Calculated properties

Compound, Space group, Case, Method, Remark, Result
4H-carborundum, P63mc, "Sc atom occupying a Si lattice site (Sc_Si), 4H polytype, charge 0, spin 1/2, on the quasi-cubic site of Si, about Cs symmetry, nucleus: Sc with 4 C at 2.10 to 2.16 Å, part of the defect, 2.16 Å from the atom with the most spin", PBEsol on HSE06 geometries, not checked against measurements, eQV_zz/h at the ⁴⁵Sc nucleus -8.32 MHz
monoclinic hafnium(IV) oxide, P21/c, "C–Sc complex (C_O–Sc_Hf), charge +2, spin 1/2, on the O site with 3 Hf at a mean 2.08 Å, about C1 symmetry, nucleus: Sc with 6 O at 2.04 to 2.24 Å and 1 C at 2.65 Å, part of the defect, 2.65 Å from the atom with the most spin", PBEsol on HSE06 geometries, "not checked against measurements; the sign means little, as η is near 1", eQV_zz/h at the ⁴⁵Sc nucleus -19.6 MHz
ordered Hf0.5Zr0.5O2, Pc, "Sc–H complex (Sc_Hf–H_i), polar orthorhombic phase, Hf and Zr in alternate (001) planes, charge -1, spin 1/2, about C1 symmetry, nucleus: Sc with 7 O at 2.10 to 2.32 Å and 1 H at 2.36 Å, part of the defect, 3.77 Å from the atom with the most spin", hybrid DFT (HSE06), not checked against measurements; this charge is never the stable one, eQV_zz/h at the ⁴⁵Sc nucleus -7.97 MHz; electric field gradient asymmetry parameter 0.88
rutile tin(IV) oxide, P42/mnm, "Sc atom occupying a Sn lattice site (Sc_Sn), charge +1, spin 1, about C2v symmetry, nucleus: Sc with 6 O at 2.01 to 2.27 Å, part of the defect, 2.27 Å from the atom with the most spin", PBEsol on HSE06 geometries, not checked against measurements; not a gapped ground state in this method, eQV_zz/h at the ⁴⁵Sc nucleus -26.2 MHz
monoclinic zirconium(IV) oxide, -, "C–Sc complex (C_O–Sc_Zr), charge 0, spin 1/2, on the O site with 3 Zr at a mean 2.09 Å, about C1 symmetry, nucleus: Sc with 6 O at 2.07 to 2.26 Å and 1 C at 2.30 Å, part of the defect, 2.3 Å from the atom with the most spin", DD-PBE0 on HSE06 geometries, not checked against measurements; this charge is never the stable one, eQV_zz/h at the ⁴⁵Sc nucleus 16.4 MHz